YHfTaO6 [P212121] by PBE0 → Eg (PBE0) 6.58 eV